Simulation summary

Q: What does a mean-field microkinetic model on optB88-vdW//rev-vdW-DF2 (worse than guessing on published processes) give for Ni thermal ALD on Ni(111) with NiCl₂ as the precursor and NH₃ as the co-reactant (doses: 10 Pa for 2 s then 100 Pa for 10 s, with 5 s purges) (remark: this model missed its lab check; growth may be false or begin too cold, as the functionals may put it too far downhill; saturation is unsure, as dense layers rebuild the surface; no growth of Ni, with solid Ni3N (which is unstable to its elements at 300 °C, and so stands for an impure film) favoured)?
A: The net growth per cycle of nickel at a deposition temperature of 200 °C is 0.021 atoms/nm².

Q: What does a mean-field microkinetic model on RPBE//rev-vdW-DF2 (worse than guessing on published processes) give for thermal ALD of NiSi on Ni/Si-terminated NiSi(010) (axes b < a < c) from Ni(acac)2, then Si2H6 (doses: 10 Pa for 2 s then 100 Pa for 10 s, with 5 s purges, acac: acetylacetonate) (remark: this model missed its lab check; may include a sideways shift of the top layer, which this method favours; the precursor already loosens a ligand as it lands; the model has no sink for the precursor's carbon, so any that stays limits growth; saturation is unsure, as dense layers rebuild the surface; no growth of NiSi, with solid SiO2 favoured; that may be false, as this functional puts deposition too far uphill; not yet steady)?
A: The net growth per cycle of nickel at a deposition temperature of 100 °C is 0.00 atoms/nm² and the net growth per cycle of silicon at a deposition temperature of 100 °C is 0.0091 atoms/nm².